At the r²SCAN-D4//ωB97X-D3(BJ) level, Cl⁺ fragment ion production via e⁻ + TaF3Cl → TaF3 + Cl⁺ + 2e⁻ in the gas phase (remark: not checked against measurements) shows a thermochemical threshold energy at 0 K of 17.46 eV.
According to PBE0-D3(BJ)//ωB97X-D3(BJ), the gas-phase ion-pair formation e⁻ + SiHF → SiH⁺ + F⁻ + e⁻ (remark: not checked against measurements) has a thermochemical threshold energy at 0 K of 10.81 eV.
At the ωB97M-V without VV10//ωB97X-D3(BJ) level, gaseous CHClBrI (name: bromochloroiodomethane) shows a dipole moment of 0.87 D.
According to transition-state theory on optB88-vdW//r²SCAN+rVV10, the reaction toluidine → C7H8N* + H* (by C-H scission; toluidine = p-toluidine) on bare Ru(0001) (1.01 nm² cell, gas at 10 Pa) (remark: r2SCAN+rVV10 missed its lab check on sticking probabilities) has a Arrhenius activation energy of the reaction from the adsorbed state (250 °C) of 0.73 eV, a log10 of the rate constant of the reaction from the adsorbed state in s⁻¹ (250 °C) of 6.1, a log10 of the reverse rate constant in s⁻¹ (250 °C) of 6.3 and a log10 of the reaction probability per collision (250 °C) of 0.0.